Computed values

Task: estimate the r²SCAN+SOC result for Ba5SrZn6Ga2 (P1) (middle pair) (remark: doubtful: it includes the strain energy of another functional's geometry).
Answer: defect pairing energy (negative when pairing is favourable) -0.001 eV

Task: estimate the r²SCAN result for a (100)-oriented surface of SrCuSF (P4/nmm, tetragonal) (thickness t = 13.6 Å).
Answer: specific surface energy 0.70 J m⁻²

Task: estimate the HSE06 result for Cs4La4Bi4SeS (Cmmm, orthorhombic) (remark: doubtful: it includes the strain energy of another functional's geometry).
Answer: energy of mixing ΔE_mix (reference states: Cs2La2Bi2S and Cs2La2Bi2Se, both in space group I4/mmm) -0.457 meV per atom

Task: estimate the HSE06 result for a neutral Te monovacancy (next to 3 Sn) in a sheet of tin zinc telluride SnZnTe2 (36-atom supercell, elemental reference states) (remark: doubtful: it includes the strain energy of another functional's geometry).
Answer: defect formation energy 2.17 eV

Task: estimate the HSE06 result for a neutral Pt monovacancy (site 3 of 4) in intermetallic HfPt9Sn2 (P4/mmm, tetragonal) (24-atom supercell, elemental reference states) (remark: doubtful: it includes the strain energy of another functional's geometry).
Answer: defect formation energy 1.32 eV

Q: What does HSE06+D3 give for a nanosheet of magnesium cadmium chloride MgCd2Cl6 (C2/m, monoclinic) (1-layer-thick film)?
A: The average nearest-neighbor distance is 2.570 angstrom, the distance between the outermost atomic planes is 2.917 angstrom, the a is 3.777 angstrom and the b lattice parameter is 19.73 angstrom.

Q: What does r²SCAN give for Sr2ZnNAs (P21/m)?
A: The volume is 22.7 Å³/atom.

Task: estimate the HSE06 result for a (010)-oriented surface of zirconium cobalt silicide Zr2CoSi2 (C2/m, monoclinic) (thickness t = 7.7 Å).
Answer: computed energy gap 0.00 eV